Simulation summary

Ti10Ga6C in P-31m was studied in r²SCAN, where its mean Bader atomic volume of titanium equals 11.7 Å³, its mean Bader atomic volume of gallium equals 22.3 Å³ and its mean Bader atomic volume of carbon equals 14.1 Å³. tetragonal LaTiGe in No. 139 was studied in r²SCAN, where its mean Bader atomic volume of lanthanum equals 26.1 Å³, its mean Bader atomic volume of titanium equals 15.7 Å³ and its mean Bader atomic volume of germanium equals 30.1 Å³. Within r2SCAN+rVV10, GdBiO2I2 in P4mm is found to have a mean Bader atomic volume of gadolinium of 15.9 Å³, a mean Bader atomic volume of bismuth of 19.3 Å³, a mean Bader atomic volume of oxygen of 12.6 Å³ and a mean Bader atomic volume of iodine of 42.6 Å³. Within r²SCAN, SrBeGeO4 in I-4 is found to have a mean Bader atomic volume of strontium of 17.4 Å³, a mean Bader atomic volume of beryllium of 1.4 Å³, a mean Bader atomic volume of germanium of 7.8 Å³ and a mean Bader atomic volume of oxygen of 16.4 Å³. hexagonal Hf6WSb2 in No. 189 was studied in r²SCAN, where its mean Bader atomic volume of hafnium equals 17.5 Å³, its mean Bader atomic volume of tungsten equals 27.9 Å³ and its mean Bader atomic volume of antimony equals 30.1 Å³. monoclinic Ba2Ni2Al in No. 15 was studied in r²SCAN, where its mean Bader atomic volume of barium equals 29.4 Å³, its mean Bader atomic volume of nickel equals 26.8 Å³ and its mean Bader atomic volume of aluminum equals 18.4 Å³. Within r2SCAN+rVV10, Si2O3Cl2 in R-3 is found to have a mean Bader atomic volume of silicon of 3.0 Å³, a mean Bader atomic volume of oxygen of 17.8 Å³ and a mean Bader atomic volume of chlorine of 36.0 Å³. SrAuSi2 in P21/m was studied in r²SCAN, where its mean Bader atomic volume of strontium equals 18.1 Å³, its mean Bader atomic volume of gold equals 25.2 Å³ and its mean Bader atomic volume of silicon equals 20.4 Å³. PrCoGe2 in Cmcm was studied in r²SCAN, where its mean Bader atomic volume of praseodymium equals 20.3 Å³, its mean Bader atomic volume of cobalt equals 14.3 Å³ and its mean Bader atomic volume of germanium equals 20.4 Å³. Within r2SCAN+rVV10, monoclinic CuAs7PS7Br in No. 14 is found to have a mean Bader atomic volume of copper of 14.3 Å³, a mean Bader atomic volume of arsenic of 25.1 Å³, a mean Bader atomic volume of phosphorus of 14.8 Å³, a mean Bader atomic volume of sulfur of 28.7 Å³ and a mean Bader atomic volume of bromine of 32.0 Å³. Within r²SCAN, tetragonal Ba4Mg3Al in No. 123 is found to have a mean Bader atomic volume of barium of 35.0 Å³, a mean Bader atomic volume of magnesium of 45.6 Å³ and a mean Bader atomic volume of aluminum of 45.1 Å³. Within r²SCAN, Sc2PdGe3 in Cm is found to have a mean Bader atomic volume of scandium of 11.7 Å³, a mean Bader atomic volume of palladium of 21.1 Å³ and a mean Bader atomic volume of germanium of 20.9 Å³. Within r2SCAN+U, NbVO4 in C2/m is found to have a mean Bader atomic volume of niobium of 9.6 Å³, a mean Bader atomic volume of vanadium of 8.0 Å³ and a mean Bader atomic volume of oxygen of 14.5 Å³. Within r²SCAN, monoclinic K2CmF7 in No. 15 is found to have a mean Bader atomic volume of potassium of 18.8 Å³, a ⟨V_Bader⟩(Cm) of 13.0 Å³ and a mean Bader atomic volume of fluorine of 13.9 Å³. Sc8GeAs3Te4 in R-3m was studied in r²SCAN, where its mean Bader atomic volume of scandium equals 11.8 Å³, its mean Bader atomic volume of germanium equals 31.7 Å³, its mean Bader atomic volume of arsenic equals 31.4 Å³ and its mean Bader atomic volume of tellurium equals 37.0 Å³. tetragonal Mn2Co2Ni2InAl in No. 115 was studied in r²SCAN, where its mean Bader atomic volume of manganese equals 11.2 Å³, its mean Bader atomic volume of cobalt equals 14.2 Å³, its mean Bader atomic volume of nickel equals 14.5 Å³, its mean Bader atomic volume of indium equals 15.3 Å³ and its mean Bader atomic volume of aluminum equals 6.2 Å³. monoclinic RaPd(SeO3)2 in No. 15 was studied in r²SCAN, where its mean Bader atomic volume of radium equals 29.5 Å³, its mean Bader atomic volume of palladium equals 18.5 Å³, its mean Bader atomic volume of selenium equals 16.0 Å³ and its mean Bader atomic volume of oxygen equals 16.2 Å³. Within r2SCAN+rVV10, orthorhombic Sr2GeTe4 in No. 40 is found to have a mean Bader atomic volume of strontium of 21.2 Å³, a mean Bader atomic volume of germanium of 19.4 Å³ and a mean Bader atomic volume of tellurium of 46.3 Å³. monoclinic Cs4Sn2Te7 in No. 15 was studied in r2SCAN+rVV10, where its mean Bader atomic volume of cesium equals 41.5 Å³, its mean Bader atomic volume of tin equals 25.7 Å³ and its mean Bader atomic volume of tellurium equals 52.6 Å³. orthorhombic CuAlSeS in No. 24 was studied in r²SCAN, where its mean Bader atomic volume of copper equals 14.5 Å³, its mean Bader atomic volume of aluminum equals 5.8 Å³, its mean Bader atomic volume of selenium equals 31.6 Å³ and its mean Bader atomic volume of sulfur equals 27.8 Å³. Within r²SCAN, Ag2BiF6 in Pmn21 is found to have a mean Bader atomic volume of silver of 17.5 Å³, a mean Bader atomic volume of bismuth of 16.9 Å³ and a mean Bader atomic volume of fluorine of 14.1 Å³. Within r2SCAN+rVV10, hexagonal RbMo3Te3 in No. 176 is found to have a mean Bader atomic volume of rubidium of 27.6 Å³, a mean Bader atomic volume of molybdenum of 15.3 Å³ and a mean Bader atomic volume of tellurium of 39.8 Å³. Within r²SCAN, tetragonal FeNi9Al2 in No. 123 is found to have a mean Bader atomic volume of iron of 10.0 Å³, a mean Bader atomic volume of nickel of 12.3 Å³ and a mean Bader atomic volume of aluminum of 5.0 Å³. tetragonal LaZrPt in No. 129 was studied in r²SCAN, where its mean Bader atomic volume of lanthanum equals 26.6 Å³, its mean Bader atomic volume of zirconium equals 15.6 Å³ and its mean Bader atomic volume of platinum equals 35.6 Å³.